{"compound": "bare Cu(100) slab", "system": "intact adsorbed NO, coverage 0.99 per nm²", "method": "r²SCAN on r²SCAN+rVV10 geometries", "work function with the adsorbate [eV]": 4.90}